Ru (0001), bare, reaction [C5H6O2]H* + Ru(EtCp)2 → [C5H6O2]Ru(EtCp)* + EtCpH (Ru(EtCp)2 = bis(ethylcyclopentadienyl)ruthenium) at a full inhibitor layer of acetylacetone (enol) (bound by Hacac → C5H7O2* + ½ H2; 2.5 per nm²), 1.57 nm² surface unit cell, gas-phase pressure of 10 Pa
functional: transition-state theory on r²SCAN+rVV10
remark: not checked against measurements; the product can fall back, so it assumes a further step that takes 1 s; with estimated vibrations
base-10 logarithm of the per-site net rate in s⁻¹ at 250 °C, assuming no competing reactions: -18.8
base-10 logarithm of the per-site net rate in s⁻¹ at 350 °C, assuming no competing reactions: -15.6